Crystal; Symmetry; System; Method; Remark; Electron effective mass m* [mₑ]
AlAgSiSe4; I-4, #82; -; r²SCAN+D3(BJ); -; 0.23
Ga2Ag2GeO6; C2/m, #12; -; revTPSS; -; 0.38
ordered MgSi0.75Ge0.25P0.5As1.5; P1, #1; -; DFT (r2SCAN); -; 0.35
ordered Ta0.75Nb0.25NO; Cm, #8; -; DFT (PBEsol); doubtful; 0.90
GaInSSe2; R3m, #160; -; rev-vdW-DF2; -; 0.10
Sn2S3Se; P-1; sheet, 1 layer; PBEsol+D3(BJ); -; 0.34
ordered WS1.5Te0.5; P2/m, #10; -; r²SCAN+D3(BJ); -; 0.55
MnLaSbO6; P312, #149; -; TASK; -; 1.58
Ga2AlSe3; P-1, #2; -; DFT-LDA; doubtful; 0.13
Bi2Au2AgK2Fr; C2/m, #12; -; DFT (PBEsol); -; 0.16
V2CaSr2O8; Cm, #8; -; hybrid DFT (HSE06); doubtful; 1.94
Al2RbKAs2O; P-1, #2; -; DFT (PBEsol); doubtful; 0.21
HgZn3BeTe5; P1, #1; -; DFT (r2SCAN); -; 0.12
ordered In0.75Ga0.25Te0.25Se0.75; Cm, #8; -; r²SCAN+D3(BJ); -; 0.08
BiGa2Mg4SbN8; Pm, #6; -; optB88-vdW; -; 0.11
In3GaSe4; Cm; sheet, 1 layer; r²SCAN+D3(BJ); -; 0.19
ordered In0.2Al0.8P0.8Sb0.2; Imm2, #44; -; DFT (r2SCAN); -; 0.38
LuYF6; Fm-3m, #225; -; optB88-vdW; -; 0.61
Ga2InP2Sb; Cm, #8; -; vdW-DF; -; 0.05
VTe2H; R3m, #160; ultrathin sheet, 2 layers; r²SCAN+D3(BJ); -; 0.61
GaInS2Se; Cmc2_1, #36; -; r²SCAN+D3(BJ)-ATM; -; 0.21
GaInSe3; C2/m, #12; -; HSE06+D3(BJ); -; 0.16
Bi2Sb2S3Te3; Pm; sheet, 2 layers; rVV10; -; 0.12
CrS2; R3m, #160; ultrathin sheet, 3 layers; LAK; -; 0.86